1. reaction Rh(acac)(CO)2(g) + 3 (CH3)2NNH2(g) → Rh(s) + 3 CH3NCH2(g) + 3 HCN(g) + 4 CO(g) + 13/2 H2(g), acac: acetylacetonate: RPBE//rev-vdW-DF2 (remark: this method missed its lab check, putting depositions too far uphill) reaction energy from total electronic energies 8.29 eV, free energy change of the reaction at 200 °C, 1 bar of each gas -2.29 eV, free energy change of the reaction at 300 °C, 1 bar of each gas -4.07 eV, free energy change of the reaction at 400 °C, 1 bar of each gas -5.87 eV
2. reaction Co(acac)2(g) + 2 SiH3N(CH3)2(g) → CoSi2(s) + 2 CH3NCH2(g) + 3 C2H2(g) + 4 CO(g) + 8 H2(g), acac: acetylacetonate: RPBE//rev-vdW-DF2 (remark: this method missed its lab check, putting depositions too far uphill) reaction energy from total electronic energies 12.55 eV, free energy change of the reaction at 200 °C, 1 bar of each gas 1.38 eV, free energy change of the reaction at 300 °C, 1 bar of each gas -0.56 eV, free energy change of the reaction at 400 °C, 1 bar of each gas -2.51 eV
3. reaction MoOCl4(g) + 3 CH3OH(g) → Mo(s) + 3 HCHO(g) + 4 HCl(g) + H2O(g): optB88-vdW//rev-vdW-DF2 (remark: this method missed its lab check, putting depositions too far uphill) reaction energy from total electronic energies 4.49 eV, free energy change of the reaction at 200 °C, 1 bar of each gas 1.28 eV, free energy change of the reaction at 300 °C, 1 bar of each gas 0.74 eV, free energy change of the reaction at 400 °C, 1 bar of each gas 0.20 eV
4. reaction Rh(Me-amd)(CO)2(g) + 3 SiH2Cl2(g) → RhSi(s) + 2 SiHCl3(g) + CH3NCCH2(g) + HCN(g) + 2 CO(g) + 7/2 H2(g), Me-amd: N,N'-dimethylacetamidinate: RPBE//rev-vdW-DF2 (remark: this method missed its lab check, putting depositions too far uphill) reaction energy from total electronic energies 2.60 eV, free energy change of the reaction at 200 °C, 1 bar of each gas -1.43 eV, free energy change of the reaction at 300 °C, 1 bar of each gas -2.13 eV, free energy change of the reaction at 400 °C, 1 bar of each gas -2.84 eV
5. reaction Cu(acac)2(g) + 2 [AlCl3]2(g) + 4 H2(g) → CuAl2(s) + 2 Al(acac)Cl2(g) + 8 HCl(g), acac: acetylacetonate: optB88-vdW//rev-vdW-DF2 (remark: this method missed its lab check, putting depositions too far uphill) reaction energy from total electronic energies 5.05 eV, free energy change of the reaction at 200 °C, 1 bar of each gas 2.92 eV, free energy change of the reaction at 300 °C, 1 bar of each gas 2.48 eV, free energy change of the reaction at 400 °C, 1 bar of each gas 2.04 eV
6. reaction RhH(PF3)4(g) + Al(CH3)3(g) → RhAl(s) + 4 PF3(g) + C2H6(g) + CH4(g): r2SCAN+rVV10//rev-vdW-DF2 (remark: this method missed its lab check, putting depositions too far uphill) reaction energy from total electronic energies -0.91 eV, free energy change of the reaction at 200 °C, 1 bar of each gas -3.50 eV, free energy change of the reaction at 300 °C, 1 bar of each gas -4.01 eV, free energy change of the reaction at 400 °C, 1 bar of each gas -4.51 eV
7. the reaction Ru(CO)4(g) + 6 Al(CH3)3(g) → RuAl6(s) + 4 CO(g) + 18 CH3(g): optB88-vdW//rev-vdW-DF2 (remark: this method missed its lab check, putting depositions too far uphill) reaction energy from total electronic energies 32.09 eV, free energy change of the reaction at 200 °C, 1 bar of each gas 21.06 eV, free energy change of the reaction at 300 °C, 1 bar of each gas 19.11 eV, free energy change of the reaction at 400 °C, 1 bar of each gas 17.18 eV
8. reaction TiBr4(gas) + 3/2 Si2H6(gas) ⟶ TiSi(solid) + 2 SiBr2(gas) + 9/2 H2(gas): r2SCAN+rVV10//rev-vdW-DF2 (remark: this method missed its lab check, putting depositions too far uphill) reaction energy from total electronic energies 3.26 eV, free energy change of the reaction at 200 °C, 1 bar of each gas 0.78 eV, free energy change of the reaction at 300 °C, 1 bar of each gas 0.32 eV, free energy change of the reaction at 400 °C, 1 bar of each gas -0.15 eV
9. reaction 3 Ir(CH2CHCH2)3(g) + 5/2 Si2H6(g) → Ir3Si5(s) + 9 CH3CHCH2(g) + 3 H2(g): r2SCAN+rVV10//rev-vdW-DF2 (remark: this method missed its lab check, putting depositions too far uphill) reaction energy from total electronic energies -13.43 eV, free energy change of the reaction at 200 °C, 1 bar of each gas -17.88 eV, free energy change of the reaction at 300 °C, 1 bar of each gas -18.87 eV, free energy change of the reaction at 400 °C, 1 bar of each gas -19.85 eV
10. reaction 1/2 IrSi(s) + Ir(CH2CHCH2)3(g) → 1/2 Ir3Si(s) + 21/4 C(s) + 15/4 CH4(g): RPBE//rev-vdW-DF2 (remark: this method missed its lab check, putting depositions too far uphill) reaction energy from total electronic energies -5.10 eV, free energy change of the reaction at 200 °C, 1 bar of each gas -6.82 eV, free energy change of the reaction at 300 °C, 1 bar of each gas -7.14 eV, free energy change of the reaction at 400 °C, 1 bar of each gas -7.46 eV
11. 1:3 reaction of gaseous MoI4 and SiH3N(CH3)2 yielding one formula unit of solid MoSi2 plus SiI4(g), 3 HN(CH3)2(g) and 3 H2(g): optB88-vdW//rev-vdW-DF2 (remark: this method missed its lab check, putting depositions too far uphill) reaction energy from total electronic energies -1.94 eV, free energy change of the reaction at 200 °C, 1 bar of each gas -3.17 eV, free energy change of the reaction at 300 °C, 1 bar of each gas -3.45 eV, free energy change of the reaction at 400 °C, 1 bar of each gas -3.72 eV
12. reaction Ru(CH2CHCHCH2)(PhEt)(g) + 4 NH3(g) → Ru(s) + PhEt(g) + 4 HCN(g) + 7 H2(g), PhEt: ethylbenzene: rev-vdW-DF2 (remark: this method missed its lab check, putting depositions too far uphill) reaction energy from total electronic energies 7.26 eV, free energy change of the reaction at 200 °C, 1 bar of each gas 1.11 eV, free energy change of the reaction at 300 °C, 1 bar of each gas 0.15 eV, free energy change of the reaction at 400 °C, 1 bar of each gas -0.82 eV
13. reaction Ir(cod)Cp(g) + 1/4 CH3OH(g) → Ir(s) + cod(g) + CpH(g) + 1/4 CO(g), cod: 1,5-cyclooctadiene: optB88-vdW//rev-vdW-DF2 (remark: this method missed its lab check, putting depositions too far uphill) reaction energy from total electronic energies 0.14 eV, free energy change of the reaction at 200 °C, 1 bar of each gas -0.84 eV, free energy change of the reaction at 300 °C, 1 bar of each gas -1.04 eV, free energy change of the reaction at 400 °C, 1 bar of each gas -1.23 eV
14. the reaction 5 TaCl5(g) + 25/4 N2H4(g) → Ta5N6(s) + 13/4 N2(g) + 25 HCl(g): rev-vdW-DF2 (remark: this method missed its lab check, putting depositions too far uphill) reaction energy from total electronic energies 4.46 eV, free energy change of the reaction at 200 °C, 1 bar of each gas -8.63 eV, free energy change of the reaction at 300 °C, 1 bar of each gas -10.74 eV, free energy change of the reaction at 400 °C, 1 bar of each gas -12.88 eV
15. net deposition reaction Ni(PF3)4 (g) + 2 SiH2I2 (g) -> NiSi2 (s) + 4 PF3 (g) + 4 HI (g): r2SCAN+rVV10//rev-vdW-DF2 (remark: this method missed its lab check, putting depositions too far uphill) reaction energy from total electronic energies 4.02 eV, free energy change of the reaction at 200 °C, 1 bar of each gas 0.28 eV, free energy change of the reaction at 300 °C, 1 bar of each gas -0.41 eV, free energy change of the reaction at 400 °C, 1 bar of each gas -1.09 eV
16. reaction Ru(cymene)(tmm)(g) → Ru(s) + 9 C(s) + 5 CH4(g), cymene: p-cymene, tmm: trimethylenemethane: r2SCAN+rVV10//rev-vdW-DF2 (remark: this method missed its lab check, putting depositions too far uphill) reaction energy from total electronic energies -5.64 eV, free energy change of the reaction at 200 °C, 1 bar of each gas -8.26 eV, free energy change of the reaction at 300 °C, 1 bar of each gas -8.75 eV, free energy change of the reaction at 400 °C, 1 bar of each gas -9.21 eV